First-principles data

Crystal; Symmetry; Case; Functional; Remark; Lattice parameter along the a axis [Å]; Lattice constant b [Å]; Unit-cell parameter c [Å]; Density ρ [g/cm^3]; Mean nearest-neighbour distance [Å]; d_min(Li–first shell) [Å]
monoclinic Li7Mn4CoO12; C2, no. 5; +2% (001) biaxial strain; PBEsol; not the ground state; 5.122; 8.592; 9.480; 4.177; 1.954; 2.002